Computed values

r²SCAN ΔSCF on HSE06 geometries gives an O atom (bonded to 2 Si at 1.61 to 1.62 Å with an angle of 129°; 4.8 Å from the defect's centre; 6.1 Å into the amorphous SiO2 from the interface) at interstitial H (charge -1; 5.2 Å into the amorphous SiO2 from the interface) in a stack of interface model of monoclinic HfO2(001) on a-SiO2 (remark: atoms' shifts narrowly missed their lab check; one small model of the interface; includes this model's interface dipole) a ΔEB(O 1s) relative to the average inside defect-free monoclinic HfO2 of 1.14 eV.

transition-state theory on HSE06-D3(BJ)//r²SCAN+rVV10 with a CCSD(T) cluster correction gives the reaction SiCl4(g) + H* → SiCl3* + HCl(g) (exchange with a surface group; the two bonds swap partners) at a surface Si atom on hydrogen-covered (111) surface of silicon (lateral cell size 1.15 nm²) (remark: not checked against measurements) a lg(r/s⁻¹) per vacant site for reaction from the gas phase at 400 °C and 1 Torr of -17.0, a lg(r/s⁻¹) per vacant site for reaction from the gas phase at 600 °C and 1 Torr of -12.4, a lg(r/s⁻¹) per vacant site for reaction from the gas phase at 800 °C and 1 Torr of -9.5, a lg(r/s⁻¹) per vacant site for reaction from the gas phase at 1000 °C and 1 Torr of -7.5, a log10(k/s⁻¹) from the adsorbed state at 400 °C of -8.8 and a log10(k/s⁻¹) from the adsorbed state at 600 °C of -3.8.

r²SCAN+rVV10 on rescaled rev-vdW-DF2 geometries gives subsurface interstitial B under the ferromagnetic Co(0001) surface (2.1 B/nm², most stable site at a depth of 2.15–4.3 Å) (remark: the same calculation in rev-vdW-DF2 missed its lab check on pure metals) an E_abs(B) vs. BH3(g) − 3/2 H2(g) (exothermic if < 0) of -0.07 eV and an E_rel with respect to B_ads of -0.02 eV.

r²SCAN + transition-state theory with a kT/h prefactor gives an O vacancy near the SiO2/Si0.5Ge0.5(001) interface, with Si0.5Ge0.5 strained to Si (0.9 Å into the Si0.5Ge0.5 from interface 1, total charge 0, reaction: Si-Si + H2 → Si-H + H-Si) (remark: one path at one site in one model; the reactants have a lower arrangement; not checked against measurements) a log10 kf (kf in s⁻¹, ZPE-corrected) at 125 °C of -4.6 and a log10 kf (kf in s⁻¹, ZPE-corrected) at 400 °C of 2.8.

PBEsol predicts that the 8-formula-unit BaTiO3 perovskite supercell with 5 Sn substituted for Ti (one quasi-random cell, stress-free, space group Amm2, pseudocubic axes a ≤ b ≤ c, single domain at 0 K and fixed strain) (remark: not checked against measurements) has an effective k value along a over ±1 MV/cm of 30.2, a P_ind along a at 1 MV/cm of 2.58 μC/cm² and a Wst (1 MV/cm, E ∥ a) of 1.29 J/cm³.

harmonic transition-state theory on rev-vdW-DF2 predicts that the reaction RhF* + H* → Rh* + HF* on Rh(111) (remark: this method missed its lab check on barriers; the saddle is only one stage's, and another may be higher; DFT didn't follow the whole path) has a log10 of the forward rate coefficient in s⁻¹ per surface site at 200 °C, for unit coverages of the reactants of 2.5, a log10 of the forward rate coefficient in s⁻¹ per surface site at 300 °C, for unit coverages of the reactants of 4.3, a log10 of the forward rate coefficient in s⁻¹ per surface site at 400 °C, for unit coverages of the reactants of 5.6 and a common logarithm of the rate constant of the back reaction in s⁻¹ per site, at 300 °C and unit coverages of 10.7.

HSE06 ΔSCF on r²SCAN+rVV10 geometries predicts that an N atom (in C6H17N2OZr; bonded to 2 C and Zr, and to Ga of the surface) of the adsorbed product of the step O-Zr(NEtMe)3* + H2O → O-Zr(NEtMe)2(OH)* + HNEtMe (earlier: Zr(NEtMe)4 binds at O-H and loses NEtMe as HNEtMe) on amorphous InGaZnO4 with 6.9 OH per nm² (coverage 0.86 per nm²) (remark: its lab check passed, but had no case like this; one small patch, and a learned potential made the glass; the surface is metastable, as it has a lower form; the product may have lower forms) has an EB(N 1s) (adsorbate-free surface E_vac = 0, calibrated to one experimental line) of 403.64 eV.

PBEsol gives the antipolar Pbca phase of ZrO2 with 6.25% of the cations replaced by Ga, another 6.25% by Sc and 3.12% of the O atoms removed for charge compensation (cell and ions relaxed to zero stress, single Zr28Ga2Sc2O62 SQS cell) (remark: not checked against measurements; the polar phase is strongly distorted) an energy above the polar orthorhombic phase (Pca2_1) of -0.3 meV per formula unit.

optB88-vdW//rev-vdW-DF2 predicts that cleavage of hydrogen from surface-bound CH3N(CH2)CH3, with CH3N(CH)CH3 and H both staying adsorbed, on Al3Ti(110) terminated by aluminum (remark: not checked against measurements) has a reaction energy with each species adsorbed separately of 0.65 eV.

rev-vdW-DF2//r²SCAN+rVV10 predicts that the reaction N-H* + Hf(NMe2)4 → N-Hf(NMe2)3* + HNMe2 (Hf(NMe2)4 = tetrakis(dimethylamido)hafnium) on NH-terminated TiN(111) (a full NH monolayer on the sites of the next N layer) (slab cell with a surface area of 0.93 nm²) (remark: not checked against measurements; includes a surface proton's move) has a reaction energy from the separated reactants to the separated products of -0.67 eV.

r²SCAN+rVV10 predicts that a surface Ru atom (bonded to 6 Al and 4 Ru, and to O of the adsorbate; level with the adsorbate-free surface's top heavy atom; one of 4 alike) beside reacted O2 (split into 2 × O (on Al and Ru)) on pristine RuAl(110) (areal coverage of 1.00 per square nanometer) (remark: other products may be lower) has a min. Ru-Al bond distance of 2.53 Å, a length of the longest ruthenium–aluminum bond of 2.61 Å, a smallest bond length d(Ru–Ru) of 2.92 Å, a maximum Ru–Ru bond length of 3.07 Å and a surface–adsorbate Ru–O bond length of 2.37 Å.

r²SCAN gives amorphous ternary In-Ga-O oxide, In:Ga = 2:1 by atom count (remark: a learned potential made the glass) a share of Ga atoms that are 4-coordinate of 46 %, a share of Ga atoms that are 5-coordinate of 48 % and a share of Ga atoms that are 6-coordinate of 6 %.

r²SCAN + a Boltzmann-Landauer line model gives a polycrystalline L12 Al3Sc interconnect line with no liner (depth-to-width ratio 2, at 295 K, specularity p = 0, grain length equal to conductor width) (remark: not checked against measurements; some of the line model's inputs missed their lab checks; the grain boundaries' resistance may depend on the cell) a resistivity added by grain-boundary scattering (10 nm wide trench) of 18.6 μΩ cm and a resistivity added by grain-boundary scattering (20 nm wide trench) of 9.30 μΩ cm.

HSE06 on r²SCAN geometries gives an O atom (bonded to 1 Ga and 3 Zn; 2.89 Å from the defect) at an O vacancy (charge +2; the missing O was bonded to 1 Ga and 2 Zn; nearest metals Zn at 2.0 Å, Ga at 2.0 Å, Zn at 2.5 Å, Zn at 3.2 Å and Ga at 3.2 Å) in gallium zinc oxide (amorphous, 1 Ga per 5 Zn) (remark: such values missed their lab check; a learned potential made the glass) a ¹⁷O C_Q of -3.27 MHz.

r²SCAN+rVV10 gives the reaction [CH3O3S]* + Mo(CO)6 → [CH3O3S]Mo(CO)5* + CO at a full inhibitor layer of methanesulfonic acid (bound by MeSO3H + OH* → CH3SO3* + H2O; 3.6 per nm²) on amorphous Al2O3 surface with an OH density of 7.2 nm⁻² (slab cell with a surface area of 1.11 nm²) (remark: not checked against measurements; one patch of a glass that a learned potential made; the slab has a lower form) a saddle-point energy relative to the isolated reactants of 0.93 eV, a ΔE‡ (from the adsorbed state) of 1.44 eV, a ΔE_rxn (separated reactants → adsorbed products) of 0.45 eV and a reaction energy from the separated reactants to the separated products of 0.65 eV.

CCSD(T)//ωB97X-D3(BJ) gives the gas-phase ion-pair formation e⁻ + MeCH=NH → CH3CNH⁺ + H⁻ + e⁻ (parent molecule: ethanimine) (remark: not checked against measurements) a thermodynamic threshold energy at 0 K of 9.55 eV.